Computed values

crystal & symmetry & case & theory & remark & result & measured \\
\hline
Cd$_3$Mg$_3$S$_5$Te & P3m1 & - & PET-OMat-S (machine-learned potential) & - & Hill-averaged shear modulus G$_H$ 16.57 GPa; Young's modulus (Voigt–Reuss–Hill average) 44.65 GPa; stiffness matrix element C11 70.89 GPa; stiffness matrix element C12 39.70 GPa; stiffness matrix element C13 34.12 GPa; stiffness matrix element C33 81.67 GPa & - \\
ordered Cs$_{0.5}$Rb$_{0.5}$F & R$\bar{3}$m & - & PET-MAD-S 1.6 (machine-learned potential) & - & Hill-averaged shear modulus G$_H$ 12.19 GPa; Young's modulus (Voigt–Reuss–Hill average) 31.72 GPa; stiffness matrix element C11 42.97 GPa; stiffness matrix element C12 16.32 GPa; stiffness matrix element C13 21.82 GPa; stiffness matrix element C33 33.68 GPa & - \\
ScRuFe$_2$O$_6$ & R3 & - & PET-OMat-S (machine-learned potential) & - & Hill-averaged shear modulus G$_H$ 63.94 GPa; Young's modulus (Voigt–Reuss–Hill average) 172.2 GPa; stiffness matrix element C11 280.1 GPa; stiffness matrix element C12 156.4 GPa; stiffness matrix element C13 148.1 GPa; stiffness matrix element C33 230.8 GPa & - \\
ordered Ta$_{0.2}$Nb$_{0.8}$C & C2/m & - & PET-OMat-S (machine-learned potential) & - & Hill-averaged shear modulus G$_H$ 160.2 GPa; Young's modulus (Voigt–Reuss–Hill average) 405.9 GPa; ν$_H$ 0.267; polycrystalline longitudinal sound velocity 7.511 km/s; transverse sound velocity v$_t$ of the polycrystalline aggregate 4.236 km/s; Debye characteristic temperature from elastic data 623.4 K & - \\
CuGe$_3$Se$_3$Te & P4/mmm & - & MACE-MPA-0 (machine-learned potential) & - & Hill-averaged shear modulus G$_H$ 31.77 GPa; Young's modulus (Voigt–Reuss–Hill average) 81.08 GPa; stiffness matrix element C11 135.2 GPa; stiffness matrix element C12 18.42 GPa; stiffness matrix element C13 22.92 GPa; stiffness matrix element C33 144.9 GPa & - \\
Hf$_2$ZrMoN$_4$ & P4mm & - & PET-OMat-S (machine-learned potential) & - & Hill-averaged shear modulus G$_H$ 100.2 GPa; Young's modulus (Voigt–Reuss–Hill average) 265.5 GPa; stiffness matrix element C11 394.9 GPa; stiffness matrix element C12 265.3 GPa; stiffness matrix element C13 114.4 GPa; stiffness matrix element C33 507.3 GPa & - \\
Zr$_2$Ta$_3$N$_5$ & R$\bar{3}$m & - & MACE-MPA-0 (machine-learned potential) & - & Hill-averaged shear modulus G$_H$ 76.50 GPa; Young's modulus (Voigt–Reuss–Hill average) 212.1 GPa; stiffness matrix element C11 418.0 GPa; stiffness matrix element C12 258.9 GPa; stiffness matrix element C13 268.0 GPa; stiffness matrix element C33 372.6 GPa & - \\
ordered Cd$_{0.2}$Zn$_{0.8}$S & I$\bar{4}$m2 & - & MACE-MPA-0 (machine-learned potential) & - & Hill-averaged shear modulus G$_H$ 27.17 GPa; Young's modulus (Voigt–Reuss–Hill average) 71.71 GPa; stiffness matrix element C11 112.1 GPa; stiffness matrix element C12 28.91 GPa; stiffness matrix element C13 56.42 GPa; stiffness matrix element C33 90.09 GPa & - \\
hexagonal CaLi$_2$ & - & on the lattice of CaMg2 & PET-OMat-S (machine-learned potential) & - & Hill-averaged shear modulus G$_H$ 2.86 GPa; Young's modulus (Voigt–Reuss–Hill average) 8.10 GPa; stiffness matrix element C11 20.99 GPa; stiffness matrix element C12 15.56 GPa; stiffness matrix element C13 11.36 GPa; stiffness matrix element C33 22.62 GPa & - \\
wurtzite GaAs & P6$_3$mc & - & Tersoff (force field) & - & Hill-averaged shear modulus G$_H$ 39.21 GPa; Young's modulus (Voigt–Reuss–Hill average) 99.88 GPa; stiffness matrix element C11 126.8 GPa; stiffness matrix element C12 46.47 GPa; stiffness matrix element C13 47.43 GPa; stiffness matrix element C33 125.9 GPa & GaAs (F-43m): shear modulus = 46.6 GPa, Young's modulus = 117 GPa \\
Li2VNbO6 & R-3 & - & SevenNet-0 (machine-learned potential) & - & Hill-averaged shear modulus G$_H$ 71.75 GPa; Young's modulus (Voigt–Reuss–Hill average) 180.8 GPa; stiffness matrix element C11 232.8 GPa; stiffness matrix element C12 71.38 GPa; stiffness matrix element C13 81.47 GPa; stiffness matrix element C33 198.3 GPa & - \\
Zr$_2$PtCu & P4/mmm & - & SevenNet-l3i5 (machine-learned potential) & - & Hill-averaged shear modulus G$_H$ 27.13 GPa; Young's modulus (Voigt–Reuss–Hill average) 76.14 GPa; stiffness matrix element C11 152.3 GPa; stiffness matrix element C12 120.2 GPa; stiffness matrix element C13 122.8 GPa; stiffness matrix element C33 143.4 GPa & - \\
Mg$_4$HfSnSi$_2$N$_8$ & P1 & - & PET-OMAD-S (machine-learned potential) & - & Hill-averaged shear modulus G$_H$ 72.10 GPa; Young's modulus (Voigt–Reuss–Hill average) 185.0 GPa & - \\
RuRhNiAl$_3$ & P4mm & - & PET-OMat-S (machine-learned potential) & - & Hill-averaged shear modulus G$_H$ 101.8 GPa; Young's modulus (Voigt–Reuss–Hill average) 256.8 GPa; stiffness matrix element C11 292.0 GPa; stiffness matrix element C12 126.1 GPa; stiffness matrix element C13 114.5 GPa; stiffness matrix element C33 317.9 GPa & - \\
WVO4 & Cmmm & - & PET-OMat-S (machine-learned potential) & doubtful: it relaxed to a cell whose proportions differ from the given one's by over 8% & Hill-averaged shear modulus G$_H$ 81.79 GPa; Young's modulus (Voigt–Reuss–Hill average) 217.3 GPa; ν$_H$ 0.328; polycrystalline longitudinal sound velocity 6.663 km/s; transverse sound velocity v$_t$ of the polycrystalline aggregate 3.368 km/s; Debye characteristic temperature from elastic data 498.5 K & - \\
ordered K$_2$Te$_{0.75}$Se$_{0.25}$ & Pm$\bar{3}$m & - & MACE-MPA-0+D3(BJ) (machine-learned potential) & - & Hill-averaged shear modulus G$_H$ 6.29 GPa; Young's modulus (Voigt–Reuss–Hill average) 16.18 GPa; stiffness matrix element C11 21.91 GPa; stiffness matrix element C12 7.96 GPa; stiffness matrix element C44 5.87 GPa; ν$_H$ 0.286 & - \\